Calculated properties

[HSE06] near-interface O vacancy in Al2O3/Ge(001), interface 2 between the lower (001) face of Ge and amorphous Al2O3, 3.4 Å into the Al2O3, 3 Al nearest neighbours (remark: one site in one model; one charge is only metastable; a nearby site is lower; a lower state of another sort isn't counted; includes a wider rearrangement of the stack; not converged with the cell's size; a lower structure may be missing; this method missed its lab check; includes rebonding): vertical CTL (+1 → +2) referenced to the Ge VBM = -0.10 eV, lattice relaxation energy following the vertical +1 → +2 transition = 1.23 eV, mass-weighted distortion ΔQ (+2/+1) = 4.6 amu^½ Å